We ran PBE on the fluorite-type BaF2 (111) surface (film 10.9 angstroms in thickness) and found that its average nearest-neighbour interatomic distance is 2.687 angstrom, its extent of the slab's atomic coordinates along the surface normal is 8.900 angstrom and its minimum nearest-neighbour distance is 2.683 angstrom.
We ran PBEsol on the (010) surface of PdCdO3 in Cc (14.2 Å film) and found that its average nearest-neighbour interatomic distance is 1.959 angstrom, its extent of the slab's atomic coordinates along the surface normal is 12.33 angstrom and its minimum nearest-neighbour distance is 1.872 angstrom.
We ran r2SCAN+D3(BJ) on a sheet of HfPt2S6 in P-31m, no. 162 (1 monolayer) and found that its average nearest-neighbour interatomic distance is 2.416 angstrom, its thickness excluding van der Waals radii is 2.779 angstrom and its cell parameter a is 6.038 angstrom.
We ran PBEsol on the dhcp Co (0001) surface (film 6.0 angstroms in thickness) and found that its average nearest-neighbour interatomic distance is 2.434 angstrom, its extent of the slab's atomic coordinates along the surface normal is 3.951 angstrom and its minimum nearest-neighbour distance is 2.434 angstrom.
When the (100) surface of RuNi3 in Pmmn (8.2 Å film) is calculated with PBEsol, the average nearest-neighbour interatomic distance is 2.458 angstrom, the extent of the slab's atomic coordinates along the surface normal is 6.102 angstrom and the minimum nearest-neighbour distance is 2.436 angstrom.
When the In2AlP3 (010) surface in Cc, no. 9 (film 3.5 angstroms in thickness) is calculated with r²SCAN, the average nearest-neighbour interatomic distance is 2.386 angstrom, the extent of the slab's atomic coordinates along the surface normal is 1.955 angstrom and the minimum nearest-neighbour distance is 2.291 angstrom.
When the Y2ScNbO7 (010) surface in Cm, no. 8 (film 9.6 angstroms in thickness) is calculated with PBE, the average nearest-neighbour interatomic distance is 1.959 angstrom, the extent of the slab's atomic coordinates along the surface normal is 8.257 angstrom and the minimum nearest-neighbour distance is 1.821 angstrom.
We ran PBEsol on the (110) surface of NiCu2 in Immm (10.2 Å film) and found that its average nearest-neighbour interatomic distance is 2.459 angstrom, its extent of the slab's atomic coordinates along the surface normal is 8.183 angstrom and its minimum nearest-neighbour distance is 2.419 angstrom.